DFT results

Crystal & System & Theory & Remark & Minimum energy thermochemically required for the reaction at 0 K [eV] \\
\hline
gas-phase dissociative ionization e⁻ + Mo(EtCp)(CO)(NO) → Mo(EtCp)(CO) + NO⁺ + 2 e⁻ & - & PBE0-D3(BJ)//ωB97X-D3(BJ) & not checked against measurements & 12.91 \\
gas-phase dissociative ionization e⁻ + ZnEt(iBu) → Zn(iBu)⁺ + C2H5 + 2 e⁻ & - & PBE0-D3(BJ)//ωB97X-D3(BJ) & not checked against measurements & 9.42 \\
gas-phase dissociative ionization e⁻ + dmp → (CH3)2NCH2CH2CH⁺ (rearranged) + H + 2 e⁻ & parent molecule: 3-dimethylaminopropyl radical & PBE0-D3(BJ)//ωB97X-D3(BJ) & not checked against measurements & 8.99 \\
gas-phase dissociative ionization e⁻ + ZnHPh → ZnH⁺ + Ph + 2 e⁻ & - & ωB97M-V//ωB97X-D3(BJ) & not checked against measurements & 11.35 \\
gas-phase negative ion formation via e⁻ + WSCl₂ → WSCl + Cl⁻ & - & PBE0-D3(BJ)//ωB97X-D3(BJ) & not checked against measurements; a ground state's spin is unsure & 1.01 \\
gas-phase dissociative ionization e⁻ + SnH2(PMe3) → SnH(PMe3)⁺ + H + 2 e⁻ & - & r²SCAN-D4//ωB97X-D3(BJ) & not checked against measurements & 8.62 \\
gas-phase OH⁺ formation via e⁻ + ZnCl(OH) → ZnCl + OH⁺ + 2e⁻ & - & ωB97M-V//ωB97X-D3(BJ) & not checked against measurements & 17.10 \\
gas-phase dissociative ionization e⁻ + SiH3(Me-amd) → SiH3⁺ + Me-amd + 2 e⁻ & Me-amd: N,N'-dimethylacetamidinato & r²SCAN-D4//ωB97X-D3(BJ) & not checked against measurements & 11.89 \\